DFT results

crystal & symmetry & method & frequency of the lowest Γ-point optical mode (negative values denote imaginary frequencies) [1/cm] \\
\hline
KLa2TaS4O2 & P-1 & MACE-MPA-0 (machine-learned potential) & 59.57 \\